Calculated properties

Interstitial Ag in CdGeSe3 (space group I-42d) was studied in r²SCAN+rVV10, where its binding energy of one added Ag atom equals -0.68 eV, its volume that one added Ag atom takes up equals 27.4 Å³ and its change of the cell's net moment with one Ag atom added equals 0.00 μB. Within r²SCAN+rVV10, a silver interstitial (Ag_i) in defect chalcopyrite Ga2CdSe4 is found to have a binding energy of one added Ag atom of -1.47 eV, a volume that one added Ag atom takes up of 31.5 Å³ and a change of the cell's net moment with one Ag atom added of 0.00 μB.